DFT results

compound & symmetry & method & rms displacement at 298 K (Sr, a) [Å] & rms displacement at 298 K (Sr, b) [Å] & rms displacement at 298 K (Sr, c) [Å] & rms displacement at 298 K (O, a) [Å] & rms displacement at 298 K (O, b) [Å] & rms displacement at 298 K (O, c) [Å] \\
\hline
Sr(OH)$_2$·H$_2$O & Pmc2$_1$, orthorhombic & r²SCAN+rVV10 & 0.084 & 0.103 & 0.100 & 0.112 & 0.117 & 0.131 \\